Computed values

| compound | theory | remark | result |
|---|---|---|---|
| AlOCl on WTe2 | r2SCAN+rVV10 with HSE06 band edges | this method failed a lab check: barrier for holes | band offset VBM(WTe2) − VBM(AlOCl) 4.23 eV |
| bcc Li (100) on top of cubic TaIr3 (100) | r2SCAN+rVV10 | - | interfacial work of separation 3.43 J m⁻²; d_min (film–substrate) 2.51 Å; contact potential across the interface -1.95 eV |
| rhombohedral NaLuS2 (10-14) on top of β-KBiS2 (10-11) | r2SCAN+rVV10 | - | interfacial work of separation 0.391 J m⁻²; d_min (film–substrate) 2.76 Å; interface dipole 0.439 eV |
| orthorhombic Te2SO7 (010) on top of hexagonal BaAgP (10-10) | r2SCAN+rVV10 | - | interfacial work of separation 0.742 J m⁻²; d_min (film–substrate) 2.72 Å; interface dipole 0.940 eV |
| P63/mmc Mg(0001) on Pm-3m YAg(111) | r2SCAN+rVV10 | - | interfacial work of separation 1.67 J m⁻²; d_min (film–substrate) 2.62 Å; contact potential across the interface 0.449 eV |
| α-Al (100) on top of orthorhombic Bi2GeO5 (110) | r2SCAN+rVV10 | this method failed a lab check: work of separation | interfacial work of separation 2.28 J m⁻² |
| TiAl/AlGaAs2 (110) contact | r2SCAN | - | interface energy 0.00726 J m⁻² |
| β-Al1.5In0.25Ga0.25O3–β-Ga1.25Al0.75O3 heterointerface on β-Al1.5In0.25Ga0.25O3(001) | a dielectric-dependent hybrid with spin–orbit coupling | this method failed a lab check: barrier for holes | band offset VBM(β-Al1.5In0.25Ga0.25O3) − VBM(β-Ga1.25Al0.75O3) -0.186 eV |